First-principles data

Crystal; Space group; Method; Bulk modulus [GPa]
Hf3Ta2N5; No. 12; PET-OMAD-S (machine-learned potential); 261
Y4AlSiNO8; No. 14; r2SCAN meta-GGA; 146
Zn4GeSb3; Pm-3m; GAM; 35
MnNi6Cu; No. 123; DFT (PBEsol); 201